Computed values

Formula; Case; Functional; Remark; Initial-state gallium 1s core-electron binding energy minus its mean value in the film without defects [eV]; Initial-state contribution to the Ga 1s binding energy shift, referenced to the same atom with no defect present [eV]
amorphous In-Ga mixed oxide with a molar In-to-Ga ratio of 1:5; "Ga atom (bonded to 4 O; 2.52 Å from the defect) at interstitial H (charge +1; as a hydroxyl; nearest metals Ga at 2.5 Å, In at 2.6 Å, Ga at 2.6 Å, In at 2.6 Å and Ga at 2.7 Å)"; DFT (r2SCAN); "not checked against measurements; a learned potential made the glass; without the cell's charged background, about 0.2 eV higher per unit of positive charge; with the core hole its sign may differ"; 0.50; 0.15
Ga₂O₃ in the amorphous phase; "Ga atom (bonded to 4 O; 3.45 Å from the defect) at interstitial H (charge -1; as a hydroxyl; nearest metals Ga at 2.4 Å, Ga at 2.4 Å, Ga at 2.6 Å, Ga at 2.6 Å and Ga at 2.6 Å)"; DFT (r2SCAN); "not checked against measurements; a learned potential made the glass; metals trap two of the electrons; includes a lasting rearrangement of the glass; without the cell's charged background, about 0.2 eV higher per unit of positive charge; with the core hole its sign may differ"; 0.21; -0.17
amorphous In-Ga mixed oxide with a molar In-to-Ga ratio of 1:1; "Ga atom (bonded to 4 O; 2.81 Å from the defect) at an O vacancy (charge +2; the missing O was bonded to 3 In; nearest metals In at 2.7 Å, In at 2.7 Å, Ga at 2.8 Å, In at 2.9 Å and In at 3.2 Å)"; DFT (r2SCAN); "not checked against measurements; a learned potential made the glass; without the cell's charged background, about 0.2 eV higher per unit of positive charge; with the core hole its sign may differ"; 0.00; 0.09
amorphous Ga-Zn mixed oxide with a molar Ga-to-Zn ratio of 1:1; "Ga atom (bonded to 4 O; 3.24 Å from the defect) at an O vacancy holding two H (charge 0; as two H on metals; the missing O was bonded to 2 Ga and 1 Zn; nearest metals Ga at 1.8 Å, Ga at 2.1 Å, Zn at 2.1 Å, Ga at 3.5 Å and Zn at 3.7 Å)"; DFT (r2SCAN); "not checked against measurements; a learned potential made the glass; with the core hole its sign may differ"; 0.16; 0.04
amorphous Ga-Zn mixed oxide with a molar Ga-to-Zn ratio of 2:1; "Ga atom (bonded to 4 O; to 5 O without the defect; 3.49 Å from the defect) at an O vacancy (charge +2; the missing O was bonded to 2 Ga and 1 Zn; nearest metals Zn at 1.8 Å, Ga at 2.1 Å, Ga at 2.6 Å, Zn at 3.0 Å and Ga at 3.3 Å)"; DFT (r2SCAN); "not checked against measurements; a learned potential made the glass; without the cell's charged background, about 0.2 eV higher per unit of positive charge; with the core hole its sign may differ"; 0.17; -0.29
amorphous Ga-Zn oxide (Ga:Zn = 5:1); "Ga atom (bonded to 4 O; 3.90 Å from the defect) at an O vacancy holding one H (charge -1; as H on metal; the missing O was bonded to 3 Ga; nearest metals Ga at 1.8 Å, Ga at 1.8 Å, Ga at 2.5 Å, Ga at 3.4 Å and Ga at 3.7 Å)"; DFT (r2SCAN); "not checked against measurements; a learned potential made the glass; metals trap two of the electrons; without the cell's charged background, about 0.2 eV higher per unit of positive charge; with the core hole its sign may differ"; -0.12; -0.08
amorphous In-Ga mixed oxide with a molar In-to-Ga ratio of 1:2; "Ga atom (bonded to 4 O; 3.36 Å from the defect) at an O vacancy (charge 0; the missing O was bonded to 1 In and 2 Ga; nearest metals Ga at 1.7 Å, In at 1.8 Å, Ga at 2.4 Å, Ga at 3.4 Å and Ga at 3.4 Å)"; DFT (r2SCAN); "not checked against measurements; a learned potential made the glass; it may ionize in a larger cell; with the core hole its sign may differ"; 0.18; 0.30